DFT results

single Ir adatom at an A-type step on Ir(111) with Ni in every other edge site by transition-state theory on RPBE with PBEsol's prefactor (remark: the same calculation in r2SCAN+rVV10 missed its lab check on barriers; the adatom is metastable, as it's lower once it enters or rearranges the surface; the added element's arrangement is assumed) => hop frequency per pathway along the bottom of the step at 25 °C 1.1e-09 s⁻¹, hop frequency per pathway along the bottom of the step at 100 °C 2.4e-05 s⁻¹, hop frequency per pathway along the bottom of the step at 250 °C 2.1 s⁻¹, hop frequency per pathway along the bottom of the step at 400 °C 1100 s⁻¹
single Rh adatom at a B-type step on Rh(111) with 50% Ni in the edge row, at every other site by transition-state theory on PBEsol (remark: the same calculation in r2SCAN+rVV10 missed its lab check on barriers; functionals disagree on its spin; the added element's arrangement is assumed) => hop frequency per pathway along the bottom of the step at 25 °C 350 s⁻¹, hop frequency per pathway along the bottom of the step at 100 °C 30000 s⁻¹, hop frequency per pathway along the bottom of the step at 250 °C 4.8e+06 s⁻¹, hop frequency per pathway along the bottom of the step at 400 °C 8e+07 s⁻¹
Pd monomer at an A step, the kind with square microfacets, on Pd(111) by transition-state theory on PBEsol (remark: the same calculation in r2SCAN+rVV10 missed its lab check on barriers) => hop frequency per pathway along the bottom of the step at 25 °C 5700 s⁻¹, hop frequency per pathway along the bottom of the step at 100 °C 330000 s⁻¹, hop frequency per pathway along the bottom of the step at 250 °C 3.4e+07 s⁻¹, hop frequency per pathway along the bottom of the step at 400 °C 4.5e+08 s⁻¹
single Rh adatom at a close-packed step of Cu(100) by transition-state theory on r2SCAN+rVV10 (remark: this method missed its lab check on barriers; the adatom is metastable, as it's lower once it enters or rearranges the surface) => hop frequency per pathway along the bottom of the step at 25 °C 17000 s⁻¹, hop frequency per pathway along the bottom of the step at 100 °C 810000 s⁻¹, hop frequency per pathway along the bottom of the step at 250 °C 6.4e+07 s⁻¹, hop frequency per pathway along the bottom of the step at 400 °C 7.3e+08 s⁻¹
a single Ru adatom at an A step (with a square microfacet) of Pt(111) by transition-state theory on RPBE with PBEsol's prefactor (remark: the same calculation in r2SCAN+rVV10 missed its lab check on barriers; the adatom is metastable, as it's lower once it enters or rearranges the surface) => hop frequency per pathway along the bottom of the step at 25 °C 0.023 s⁻¹, hop frequency per pathway along the bottom of the step at 100 °C 18 s⁻¹, hop frequency per pathway along the bottom of the step at 250 °C 35000 s⁻¹, hop frequency per pathway along the bottom of the step at 400 °C 2.4e+06 s⁻¹
isolated Ru adatom at the B-type step of Ru(0001), triangular microfacet, with every third step-edge site occupied by Mn by transition-state theory on PBEsol (remark: the same calculation in r2SCAN+rVV10 missed its lab check on barriers; functionals disagree on its spin; the added element's arrangement is assumed) => hop frequency per pathway along the bottom of the step at 25 °C 110 s⁻¹, hop frequency per pathway along the bottom of the step at 100 °C 12000 s⁻¹, hop frequency per pathway along the bottom of the step at 250 °C 2.5e+06 s⁻¹, hop frequency per pathway along the bottom of the step at 400 °C 4.7e+07 s⁻¹
a single Rh adatom at a close-packed step of W(110) by transition-state theory on r2SCAN+rVV10 (remark: this method missed its lab check on barriers; the slab's magnetism may be an artefact) => hop frequency per pathway along the bottom of the step at 25 °C 620 s⁻¹, hop frequency per pathway along the bottom of the step at 100 °C 55000 s⁻¹, hop frequency per pathway along the bottom of the step at 250 °C 9.2e+06 s⁻¹, hop frequency per pathway along the bottom of the step at 400 °C 1.6e+08 s⁻¹
lone Au adatom at a square-microfaceted A step on Al(111) by transition-state theory on r2SCAN+rVV10 (remark: this method missed its lab check on barriers) => hop frequency per pathway along the bottom of the step at 25 °C 6200 s⁻¹, hop frequency per pathway along the bottom of the step at 100 °C 330000 s⁻¹, hop frequency per pathway along the bottom of the step at 250 °C 3.1e+07 s⁻¹, hop frequency per pathway along the bottom of the step at 400 °C 3.8e+08 s⁻¹
a single Ti adatom at a close-packed step of Mo(110) by transition-state theory on PBEsol with r2SCAN+rVV10's prefactor (remark: the same calculation in r2SCAN+rVV10 missed its lab check on barriers) => hop frequency per pathway along the bottom of the step at 25 °C 35000 s⁻¹, hop frequency per pathway along the bottom of the step at 100 °C 1.4e+06 s⁻¹, hop frequency per pathway along the bottom of the step at 250 °C 8.9e+07 s⁻¹, hop frequency per pathway along the bottom of the step at 400 °C 9.1e+08 s⁻¹
a single Cu adatom at an A step (with a square microfacet) of Co(0001) by transition-state theory on r2SCAN+rVV10 with RPBE's prefactor (remark: this method missed its lab check on barriers) => hop frequency per pathway along the bottom of the step at 25 °C 3.2e+08 s⁻¹, hop frequency per pathway along the bottom of the step at 100 °C 2e+09 s⁻¹, hop frequency per pathway along the bottom of the step at 250 °C 1.7e+10 s⁻¹, hop frequency per pathway along the bottom of the step at 400 °C 5.6e+10 s⁻¹